First-principles data

We ran r2SCAN on HSE06 geometries on the lithium–sulfur complex (Li_{Ga}–S_{N}) in wurtzite GaN (space group P6_3mc) (charge +1, spin 1, about Cs symmetry, nucleus: Ga with 4 N at 1.94 to 1.95 Å, 3.53 Å from the atom with the most spin, mean of 2 alike) (remark: the isotropic part lacks core polarization; in a test radical the isotropic part was over 25% off the all-electron value) and found that its isotropic hyperfine parameter a(⁶⁹Ga) is -7.75 MHz and its axial hyperfine coupling constant b of ⁶⁹Ga (with A∥ = a + 2b) is 0.30 MHz. When an arsenic substitutional on gallium (As_{Ga}) in beta-Ga2O3 (charge +1, spin 1/2, on the Ga site with 4 O at a mean 1.84 Å, about Cs symmetry, nucleus: Ga with 4 O at 1.83 to 1.86 Å, 5.89 Å from the atom with the most spin) is calculated with PBEsol on HSE06 geometries (remark: this charge is never the stable one; the isotropic part lacks core polarization), the isotropic hyperfine parameter a(⁶⁹Ga) is 35.0 MHz and the axial hyperfine coupling constant b of ⁶⁹Ga (with A∥ = a + 2b) is 1.53 MHz. When the tungsten interstitial (W_{i}) in zinc-blende GaAs (charge +1, spin 1/2, about C3v symmetry, nucleus: Ga with 4 As at 2.44 to 2.46 Å, 4.73 Å from the atom with the most spin, mean of 3 alike) is calculated with PBEsol on HSE06 geometries (remark: the isotropic part lacks core polarization), the isotropic hyperfine parameter a(⁶⁹Ga) is 27.4 MHz and the axial hyperfine coupling constant b of ⁶⁹Ga (with A∥ = a + 2b) is 1.67 MHz.